| Crystal | Symmetry | Case | Theory | Mean distance from N to 3 W neighbours (for the defect's N) [Å] |
|---|---|---|---|---|
| tungstenite (WS₂) | P6₃/mmc | N on the S site, 2H polytype, lattice parameters from experiment, C3v defect in the -1 charge state | RPBE | 2.036 |